## LuScSi2O7 in C2
PBEsol results
atomic volume: 11.9 Å³/atom

## CrI2 in P21, +4.5% biaxial strain in the (010) plane, other dimensions held
PBE+D3(BJ) results
net magnetization: 0.00 Bohr magnetons per atom

## Ta2Mo2GeSi7 in P4mm
r2SCAN results
formation energy: -0.36 eV/atom

## Al₂CuCo in R3m, +2% (101̄0) biaxial strain
PBE results
net magnetization: 0.27 Bohr magnetons per atom

## TaNbCSi in R3m, pressure: 10 GPa
PBEsol results
density of electronic states g(E) within roughly 0.2 eV on either side of the Fermi level: 0.656 states/eV per atom
mean Fermi velocity ⟨v_F⟩: 5.169 10⁵ m/s

## Ti2NbN3 in P-3m1
PET-MAD-S 1.6 (machine-learned potential) results
remark: without LO-TO splitting
highest Γ-point phonon frequency: 565 cm⁻¹

## 1T-SnSe2 in P-3m1, -2.25% uniaxial strain along [0001]
PBE+D3(BJ) results
lowest ω_opt(Γ) (< 0 if imaginary): 128.3 cm⁻¹

## Co₆FeMn in P4/mmm
PBE results
net magnetization: 0.69 Bohr magnetons per atom

## NiCuZn2 in Pmmm, +2.4% biaxial strain in the (010) plane, other dimensions held
PET-OMat-S (machine-learned potential) results
energy relative to the unstrained structure: 11.08 meV per atom
average in-plane stress (tensile positive): 5.661 GPa

## GaTe, two-dimensional (2D) nanosheet, at the lattice parameters of GaSe
r2SCAN results
ionization potential (IP): 4.66 eV

## K2Na2OI2 in I4/mmm
PBEsol results
remark: doubtful
hole effective mass m_h* harmonically averaged over directions: 1.444 m₀

## Mg5S4Te in I-4m2
PBEsol results
electron effective mass m*: 0.26 m₀